{"formula": "vacant N site near the interface of SiO2 on Si3N4", "case": "1.8 Å from interface 1 in a-Si3N4, coordinated by 3 Si", "xc": "HSE06 hybrid DFT", "remark": "one site in one model; a metastable level; the defect moves or rebonds away from this site; this method missed its lab check; includes rebonding", "energy of the vertical 0 → -1 charge transition level measured from the valence band edge of amorphous Si3N4 [eV]": 4.29, "lattice relaxation energy following the vertical 0 → -1 transition [eV]": 1.95, "energy of the vertical -1 → 0 charge transition level measured from the valence band edge of amorphous Si3N4 [eV]": 1.04, "lattice relaxation energy following the vertical -1 → 0 transition [eV]": 1.30, "mass-weighted displacement ΔQ between charge states 0 and -1 [amu^½ Å]": 16.7}